{"formula": "unpassivated silicon (100) in the p(2×2) tilted-dimer structure", "case": "Si atom (bonded to 2 H, and to 2 Si of the surface) of intact adsorbed SiH2, surface concentration Γ = 0.85 nm⁻²", "xc": "PBEsol ΔSCF on r2SCAN+rVV10 geometries", "remark": "its lab check passed, but had no case like this", "Si 2p3/2 binding energy (referenced to the vacuum level of the adsorbate-free surface, calibrated to one measured line) [eV]": 104.78, "Si 2p3/2 chemical shift referenced to the substrate's own Si 2p3/2 line [eV]": 0.44}
{"formula": "dried amorphous SiO2, with strained, exposed Si and 1.4 free OH per nm²", "case": "surface Si atom (bonded to 3 O, and to O of the adsorbate; 1.6 Å below the adsorbate-free surface's top heavy atom) beside reacted Hf(OMe)4 (split into C3H9HfO3 (on O and Si) and CH3O (on Si)), coverage 0.69 per nm²", "xc": "r2SCAN ΔSCF on r2SCAN+rVV10 geometries", "remark": "its lab check passed, but had no case like this; one small patch, and a learned potential made the glass; the surface is metastable, as it has a lower form; other products may be lower", "Si 2p3/2 binding energy (referenced to the vacuum level of the adsorbate-free surface, calibrated to one measured line) [eV]": 109.66, "Si 2p3/2 chemical shift referenced to the substrate's own Si 2p3/2 line [eV]": 0.85, "Si 2p3/2 initial-state shift vs. the substrate line [eV]": 0.95, "final-state contribution to the Si 2p3/2 core-level shift relative to the substrate peak [eV]": -0.10}
{"formula": "bare CoSi2(111), ending in a Si-Co-Si trilayer", "case": "surface Si atom (bonded to 3 Co and 3 Si, and to Ta of the adsorbate; level with the adsorbate-free surface's top heavy atom) beside intact adsorbed TaCl5, coverage 0.91 per nm²", "xc": "PBEsol ΔSCF on r2SCAN+rVV10 geometries", "remark": "its lab check passed, but had no case like this; at best metastable, as a reacted form is lower", "silicon 2p3/2 electron binding energy below the Fermi level after calibration against a single experimental peak [eV]": 98.92, "Si 2p3/2 chemical shift referenced to the substrate's own Si 2p3/2 line [eV]": -0.66}
{"formula": "amorphous Si3N4 with 4.3 NH2 and 4.3 NH per nm²", "case": "surface Si atom (bonded to 3 N, and to C of the adsorbate; 0.9 Å below the adsorbate-free surface's top heavy atom) beside reacted C2H4 (inserted into a surface Si-N bond), coverage 0.86 per nm²", "xc": "HSE06 ΔSCF on r2SCAN+rVV10 geometries", "remark": "its lab check passed, but had no case like this; one small patch, and a learned potential made the glass; the surface is metastable, as it has a lower form; other products may be lower", "Si 2p3/2 binding energy (referenced to the vacuum level of the adsorbate-free surface, calibrated to one measured line) [eV]": 105.31, "Si 2p3/2 chemical shift referenced to the substrate's own Si 2p3/2 line [eV]": 0.05}